Calculations on Mg₂SnSiP₄ [I-4] with DFT-r2SCAN yield a compression modulus of 70 GPa. With r2SCAN+rVV10, we obtain for Sr₃GaN₃ [P6₃/m] a compression modulus of 71 GPa. With r2SCAN+rVV10, we obtain for Cs₂PtSb₂ [Cmcm] a compression modulus of 19 GPa. With r2SCAN+rVV10, we obtain for Zr₃O₂ [R-3c] a compression modulus of 193 GPa. With r2SCAN+rVV10, we obtain for SmGaTe₂ [R-3m] a compression modulus of 34 GPa. Calculations on TaPdPt₂ [Pmmn] with DFT-r2SCAN yield a compression modulus of 267 GPa. With DFT-r2SCAN, we obtain for half-Heusler TmNiSb a compression modulus of 105 GPa. With DFT-r2SCAN, we obtain for UNi [I2₁3] a compression modulus of 184 GPa. Calculations on Nb₂BS MAX phase with r2SCAN+D4 yield a compression modulus of 196 GPa. Calculations on Ca₂Ga₂S₅ [P-3m1] with r2SCAN+rVV10 yield a compression modulus of 43 GPa. With DFT-PBEsol, we obtain for LiHg3 [P63/mmc] a compression modulus of 44 GPa. With DFT-r2SCAN, we obtain for Cu₂GeTe₂Se [Imm2] a compression modulus of 59 GPa. With DFT (LDA), we obtain for Ni2Ge [Pnma] a compression modulus of 211 GPa. With r2SCAN+rVV10, we obtain for Na2ZnGe3 [Cm] a compression modulus of 49 GPa. With DFT-r2SCAN, we obtain for ordered Ge₀.₂₅Si₀.₇₅O₂ [P3₂21] a compression modulus of 42 GPa. With r2SCAN+rVV10, we obtain for cubic SrTiO3 [Pm-3m] a compression modulus of 194 GPa. Measurements on it find a bulk modulus of 172.03 GPa (perovskite, cubic, 298 K, isothermal, from single-crystal elastic constants, ultrasonic pulse). With DFT-r2SCAN, we obtain for Ba₃BiO [Pm-3m] a compression modulus of 41 GPa. Calculations on Al₂SiO₅ [Cmcm] with DFT-r2SCAN yield a compression modulus of 237 GPa. As measured, Al2SiO5 (sillimanite, Pnma) has a bulk modulus of 166.4 GPa (single crystal, Reuss average of single-crystal stiffnesses, Brillouin scattering). Calculations on K-phase YSiO₂N [C2/c] with DFT-r2SCAN yield a compression modulus of 126 GPa. With DFT-r2SCAN, we obtain for Co₄Pd₃ [R-3m] a compression modulus of 195 GPa. With DFT-r2SCAN, we obtain for Ba₃Al₂N₄ [Pnna] a compression modulus of 84 GPa. With r2SCAN+rVV10, we obtain for rutile MgF2 [P42/mnm] a compression modulus of 108 GPa. Experimentally, MgF2 (P42/mnm) has a bulk modulus of 99.1 GPa. With DFT-r2SCAN, we obtain for Zr2Se2S [C2/m] a compression modulus of 77 GPa. With r2SCAN+rVV10, we obtain for TlPrS₂ [R-3m] a compression modulus of 48 GPa.